Simulation summary

- Cu5Zn2 [#166], (11-20) surface plane, 5.3-Å-thick slab: r²SCAN (remark: doubtful: it includes the strain energy of another functional's geometry) surface energy σ 1.54 J m⁻²
- MgCoF4 [Cmmm], (010) surface, 13.2 Å film: CHGNet 0.3.0 (machine-learned potential) surface energy σ 0.43 J m⁻²
- Pd2SiGe [Pmc21], (010) surface, 18.5 Å film: r²SCAN work function Φ 4.30 eV
- PbGeO2 [#7], two-dimensional structure, 1 ML: HSE06@PBE computed minimum direct band gap 3.771 eV
- KGaF4 [I-4m2]: PBEsol computed bandgap 4.89 eV
- BiSb3S3Te3 [#8], two-dimensional structure, 1 ML: LDA computed bandgap 0.78 eV
- WMo4 [#69], (010) surface plane, 6.7-Å-thick slab: MACE-MPA-0 (machine-learned potential) surface energy σ 2.91 J m⁻²
- TaPtAl2 [#26]: PBEsol volume per atom 15.6 Å3/atom
- ZnGeN2 [#14], (010) surface plane, 12.7-Å-thick slab: RPBE computed bandgap 1.69 eV [lab value: bulk ZnGeN2 (Pna21): band gap 3.3 eV (approximate value)]
- Ta3Nb3CN2 [#143]: r²SCAN mass per unit volume 11.74 g/cm^3, mean nearest-neighbour distance 2.164 Å, unit cell dimension a 5.335 Å, unit cell dimension c 4.943 Å, average bond length from N to its 6 closest atoms 2.167 Å, average bond length from C to its 6 closest atoms 2.174 Å
- LiAsSe2 [C2/m], (110) surface, 10.8 Å film: PBE+D4 (remark: doubtful: it includes the strain energy of another functional's geometry) surface energy σ 0.28 J m⁻²
- B2SbAs [#115]: LDA (remark: doubtful: it includes the strain energy of another functional's geometry) enthalpy of mixing ΔH_mix from the F-43m end members BSb and BAs 61.71 meV atom⁻¹
- SiGe [#156], neutral germanium monovacancy (site 1 of 6), Si-rich limit, 36-atom supercell: PBE (remark: doubtful) formation enthalpy 3.36 eV
- Ga5P4As [Imm2]: LDA hole conductivity effective mass (directional harmonic mean) 0.155 m_0
- TaNbMo2As8 [#1]: LAK (remark: doubtful: it includes the strain energy of another functional's geometry) enthalpy of mixing ΔH_mix from the Cm end members NbMoAs4 and TaMoAs4 -0.236 meV atom⁻¹
- SrCaPBr, (110) film, about 9 Å thick (on the ordered crystal's own axes): HSE06 ionization potential (IP) 3.66 eV
- Ag2Nb4O11 [#161], chlorine atom occupying an oxygen lattice site (site 5 of 5), 1/22 substitution: PBEsol (remark: doubtful) M_tot per cell 0.472 Bohr magnetons, maximum site-projected spin moment 0.092 Bohr magnetons
- face-centered cubic Pt, nickel substitutional, x_Ni = 3.7%: LAK average DOS within approximately ±0.4 eV of the Fermi level 1.509 states/eV per atom
- CsCl-type MgAg: PBE average DOS within approximately ±0.4 eV of the Fermi level 0.299 states/eV per atom
- HfZrTi2N4 [#12], neutral nitrogen monovacancy (next to 2 Hf, 3 Ti and 1 Zr), 32-atom supercell, referenced to the pure elements: PBEsol formation enthalpy 3.07 eV
- HgZn3S4 [#156], (11-20) surface plane, 5.8-Å-thick slab: PBEsol CBM depth below vacuum 3.93 eV
- SrPbCuO3 [#44]: PBEsol unit cell dimension a 3.512 Å, b-axis lattice constant 3.933 Å, unit cell dimension c 12.64 Å, mass per unit volume 7.731 g/cm^3, mean nearest-neighbour distance 2.130 Å, minimum interatomic distance 1.920 Å
- WNb3 [Pmmm], Ta substituting for Nb (site 1 of 3), under -0.8% of biaxial strain in the (100) plane ({110} on the underlying cubic axes), 4.17% Ta: PBE average DOS within approximately ±0.4 eV of the Fermi level 0.960 states/eV per atom
- GaBAl4N6 [#8]: PBE average high-frequency dielectric constant 4.896
- Pd2Se3S [#7]: rev-vdW-DF2 ΔHf -0.28 eV per atom
- NiS, two-dimensional structure: LDA work function Φ 5.17 eV
- antifluorite Rb2Te [Fm-3m], neutral Rb vacancy, 24-atom cell: PBE+D3(BJ) M_tot per cell 0.999 Bohr magnetons, maximum site-projected spin moment 0.089 Bohr magnetons
- HfZrGe2S2 [P4mm], Si substituting for Ge, 25% Si: r²SCAN unit cell dimension a 3.601 Å, unit cell dimension c 8.018 Å, ⟨d⟩ from the doped site to its 8 NNs 2.685 Å, lattice volume change on a per-atom basis -1.105 %
- Li2SiO3 [#36], (110) surface plane, 4.6-Å-thick slab: rigid-ion Morse (force field) surface energy σ 1.79 J m⁻²
- fcc Ru, (311) surface plane, 4.6-Å-thick slab: PBE average DOS within approximately ±0.2 eV of the Fermi level 1.452 states/eV per atom
- WMo3Te8 [#187], neutral tellurium monovacancy (site 2 of 4), 36-atom supercell, referenced to the pure elements: r²SCAN (remark: doubtful: it includes the strain energy of another functional's geometry) formation enthalpy 1.91 eV
- CaF2, (111) slab, ~13 Å thick, outermost F replaced by Br: HSE06@PBE CBM depth below vacuum 2.93 eV